monoclinic HfO2 in P21/c, C on O's site next to S on O's site / DFT-HSE06 (remark: a level of C_O–S_O may be missing) / binding energy of the complex for Fermi energy at mid-gap (> 0 is attractive) 1.99 eV / binding energy of the complex for Fermi energy at the conduction band edge (> 0 is attractive) 0.13 eV / binding energy of the complex for neutral defects (> 0 is attractive) 2.08 eV